First-principles data

The point defect Ge_Si in 3C-carborundum (F4̄3m) (neutral point defects, number density 1·10²⁰ cm⁻³) was studied in HSE06 (partly with r²SCAN force constants) + T-matrix and Boltzmann transport (remark: the same calculation in r2SCAN missed its lab check; may not be converged in the phonon mesh), where its reduction of the lattice thermal conductivity at 300 K equals 50 % and its added thermal resistivity at 300 K equals 1.8 m K/kW.